First-principles data

Ru (10-12) GB + C interstitial (site #1); LDA (Quantum ESPRESSO, on a learned potential's structure, mesh ang: 32); average segregation energy per defect -0.18 eV; grain boundary formation energy 0.93 J m⁻²
Ru (10-11) GB + O interstitial (site #1); r2SCAN (VASP, on a learned potential's structure, cutoff ev: 450, mesh ang: 32, semicore: True); average segregation energy per defect -1.25 eV
Mo Σ7(123) GB with S substituting for Mo at the compressed site (2× supercell); LDA (Quantum ESPRESSO, on a learned potential's structure, mesh ang: 32); average segregation energy per defect -2.00 eV; grain boundary formation energy 1.21 J m⁻²
(510) Σ13 coincidence-site-lattice boundary of molybdenum with an interstitial carbon atom in hole 1; r2SCAN (VASP, on a learned potential's structure, cutoff ev: 450, mesh ang: 32, semicore: True); average segregation energy per defect -2.34 eV; grain boundary formation energy 0.48 J m⁻²
Σ9(221) Cu with S_Cu at the loose GB site (cell ×2); r²SCAN; average segregation energy per defect -0.63 eV; grain boundary formation energy 0.61 J m⁻²; excess volume ΔV/A 0.597 Å
a Σ5(210) grain boundary in Cu with C in hole 1, in a 2-fold cell; r²SCAN; average segregation energy per defect -0.89 eV; grain boundary formation energy 0.51 J m⁻²; excess volume ΔV/A 0.447 Å; area-specific resistance (ASR) 0.403 fΩ m²
Σ5(210) grain boundary in Cu with a vacancy at the tight site in a 2-fold supercell; r²SCAN; average segregation energy per defect -1.04 eV; grain boundary formation energy 1.08 J m⁻²; excess volume ΔV/A 0.302 Å; area-specific resistance (ASR) 0.175 fΩ m²
Σ3(112) grain boundary in Mo with O at interstitial site 2; r2SCAN (VASP, on a learned potential's structure, coarse mesh); average segregation energy per defect -1.75 eV; grain boundary formation energy -1.55 J m⁻²
a (11-22) grain boundary in Ru with S in hole 1 and its roomy atom taken out and its tight atom taken out; r²SCAN; average segregation energy per defect -1.67 eV; grain boundary formation energy 1.19 J m⁻²; excess volume ΔV/A 1.15 Å; area-specific resistance (ASR) 1.076 fΩ m²